Simulation summary

TiSrSi$_{2}$O$_{7}$ (Cmcm); HSE06 hybrid DFT; computed energy gap 5.75 eV